When As substituting for Zr in t-ZrO2 is calculated with HSE06, the nearest-neighbor As-O distance (charge state +1) is 1.71 angstrom, the As displacement from the ideal lattice site, charge state +1 is 0.00 angstrom, the nearest-neighbor As-O distance (charge state -1) is 1.81 angstrom and the As displacement from the ideal lattice site, charge state -1 is 0.51 angstrom.
We ran r2SCAN on an As interstitial in cubic Sc2O3 (space group Ia-3) and found that its nearest-neighbor As-O distance (charge state +5) is 1.85 angstrom, its nearest-neighbor As-O distance (charge state +3) is 1.78 angstrom and its nearest-neighbor As-O distance (charge state +1) is 2.05 angstrom.
When As substituting for O in HfO2 (space group Pca21) (on the 4a site with 3 Hf + 1 O neighbours at a mean 2.21 Å) is calculated with r2SCAN, the nearest-neighbor As-O distance (charge state +5) is 1.79 angstrom, the As displacement from the ideal lattice site, charge state +5 is 1.31 angstrom, the nearest-neighbor As-O distance (charge state +3) is 1.83 angstrom, the As displacement from the ideal lattice site, charge state +3 is 0.98 angstrom, the nearest-neighbor As-O distance (charge state +1) is 2.02 angstrom and the As displacement from the ideal lattice site, charge state +1 is 0.17 angstrom.